{"compound": "ZrSi2", "space_group": "Cmcm", "system": "Rh solute, chemical potentials bounded by the elemental phases or spontaneous vacancy formation, competing compounds not considered", "method": "RPBE on r2SCAN geometries", "remark": "the same calculation in r2SCAN missed its lab check", "Zr-rich equilibrium activation enthalpy of diffusion via V_Si, with its most stable site as the zero of energy [eV]": 1.55, "Q (V_Si mechanism, equilibrium, Si-rich, from the most stable site) [eV]": 3.09}
{"compound": "WSi2", "space_group": "I4/mmm", "system": "Bi solute, chemical potentials bounded by the elemental phases or spontaneous vacancy formation, competing compounds not considered", "method": "PBEsol on r2SCAN geometries", "remark": "the same calculation in r2SCAN missed its lab check; may not be converged with the cell's size; this route is in doubt", "W-rich equilibrium activation enthalpy of diffusion via V_Si, with its most stable site as the zero of energy [eV]": 1.54, "Q (V_Si mechanism, equilibrium, Si-rich, from the most stable site) [eV]": 2.21}
{"compound": "RhSi", "space_group": "Pnma", "system": "Sb solute, chemical potentials bounded by the elemental phases or spontaneous vacancy formation, competing compounds not considered", "method": "optB86b-vdW on r2SCAN geometries", "remark": "the same calculation in r2SCAN missed its lab check", "Rh-rich equilibrium activation enthalpy of diffusion via V_Si, with its most stable site as the zero of energy [eV]": 2.60, "Q (V_Si mechanism, equilibrium, Si-rich, from the most stable site) [eV]": 4.17}